{"compound": "SnPbSeTe", "space_group": "R3m", "method": "HSE06@PBE", "calculated lowest direct band-gap energy E_dir [eV]": 0.548}
{"compound": "sulfur (S)", "space_group": "P3_121", "method": "PBE", "crystal density [g cm⁻³]": 1.549, "mean nearest-neighbour (NN) spacing [Å]": 2.078, "lattice parameter a [Å]": 5.190, "lattice parameter c [Å]": 4.419, "average distance from the S site to its 2 nearest neighbors [Å]": 2.078, "measured": "S (Fddd): density = 2.05 g/cm³ (293 K)"}
{"compound": "alpha-tin", "method": "PBE", "crystal density [g cm⁻³]": 5.356, "mean nearest-neighbour (NN) spacing [Å]": 2.881, "lattice parameter a [Å]": 6.653, "average distance from the Sn site to its 4 nearest neighbors [Å]": 2.881, "measured": "density = 5.77 g/cm³ (α (gray), 293 K), a = 6.489 Å (alpha)"}
{"compound": "RbTiOSe", "space_group": "Pmm2", "method": "LDA", "density of states within about 0.2 eV of the Fermi energy [states/eV per atom]": 0.594, "Fermi-surface average of v_F [10⁵ m/s]": 2.091, "degree of spin polarisation around E_F [%]": 88.99, "largest atomic spin magnetic moment [μB]": 0.900}
{"compound": "TiVO4", "space_group": "Cmmm", "method": "PBE", "enthalpy of formation [eV atom⁻¹]": -2.7}
{"compound": "tungsten ditelluride (WTe2)", "system": "2D form, in-plane ε_xx = ε_yy = +2%", "method": "PBEsol", "calculated lowest direct band-gap energy E_dir [eV]": 1.004}
{"compound": "VSn3S8", "system": "2D form", "method": "PBEsol", "remark": "doubtful", "lattice parameter a [Å]": 7.175, "mean nearest-neighbour (NN) spacing [Å]": 2.456, "vertical height h between the lowest and highest atoms [Å]": 2.998, "minimum distance from Sn to its nearest neighbors [Å]": 2.557, "distance from tin to the furthest atom in its first coordination sphere [Å]": 2.570}
{"compound": "TiTa5Al6", "space_group": "P2/m", "system": "at 12 GPa", "method": "PBE", "density of states within about 0.4 eV of the Fermi energy [states/eV per atom]": 0.461}